Calculations on KHI2 (C2/c) with r2SCAN+D3(BJ)-ATM (remark: without LO-TO splitting) yield a highest optical phonon frequency at Γ of 886 1/cm.